Simulation summary

## TaMo₂ in P4/mmm, #123
MS2 results
mean atomic volume: 16.1 A^3/atom

## ordered Ba₀.₅Sr₀.₅SO₃ in R3̄, #148
HSE06 results
mean atomic volume: 17.2 A^3/atom

## K₂SCl₆ in C2/m, #12
PET-MAD-S 1.6 (machine-learned potential) results
mean atomic volume: 25.5 A^3/atom

## Mg2CdSc6In3 in C2/m
HSE06 results
mean atomic volume: 22.4 A^3/atom

## Au₂Si in Cmcm, #63
r2SCAN results
mean atomic volume: 19.5 A^3/atom

## Cr2Pt4NiPd in I4/mmm
HSE06 results
mean atomic volume: 14.4 A^3/atom

## CuScSi₂O₆ in R32, #155
HSE06 results
mean atomic volume: 8.5 A^3/atom

## Sn₂GeSe₂S in Cm, #8
LDA results
mean atomic volume: 23.6 A^3/atom

## ordered Sc₀.₇₅Ga₀.₂₅N in I4/mmm, #139
HSE06 results
mean atomic volume: 10.9 A^3/atom

## Ti₄Ni₄In₂BiSb in I4̄, #82, (001) in-plane biaxial strain of -1.5%
PBEsol results
mean atomic volume: 16.8 A^3/atom

## ordered Mg₀.₅Zn₀.₅O in P4̄m2, #115
PET-MAD-S 1.6 (machine-learned potential) results
mean atomic volume: 11.8 A^3/atom

## Sn₂WS₅Se in P3m1, #156
rVV10 results
mean atomic volume: 22.5 A^3/atom

## YHf2Al6 in P6/mmm
HSE06 results
mean atomic volume: 18.5 A^3/atom

## Ba₃HfZrTiO₉ in P3m1, #156, (0001) in-plane biaxial strain of +1%
HSE06 results
mean atomic volume: 14.1 A^3/atom

## AlBN₂ in P4̄m2, #115
r2SCAN results
mean atomic volume: 8.1 A^3/atom

## HfS (hafnium monosulfide) in I4₁md, #109
r2SCAN results
mean atomic volume: 17.1 A^3/atom

## Ge₂Si₂C in R3m, #160, (0001) in-plane biaxial strain of +1.2%
r2SCAN results
mean atomic volume: 17.3 A^3/atom

## ZnV₂N₄ in Fd3̄m, #227
rev-vdW-DF2+U results
mean atomic volume: 10.1 A^3/atom

## CsSnCl₂Br in Cm, #8
PBEsol results
mean atomic volume: 35.8 A^3/atom

## Si2CGe in P63mc
LAK results
mean atomic volume: 15.8 A^3/atom

## Au₂AgSb₂Sn in P4̄m2, #115
HSE06 results
mean atomic volume: 24.3 A^3/atom

## YH₂S₂Cl in P2₁/m, #11
BEEF-vdW results
mean atomic volume: 19.7 A^3/atom

## Ba2LaTaO6 in R-3, +1.6% uniaxial strain along [1-100]
HSE06 results
mean atomic volume: 16.2 A^3/atom

## ScGe₂BiSe₅ in P3m1, #156
r2SCAN+rVV10 results
mean atomic volume: 25.3 A^3/atom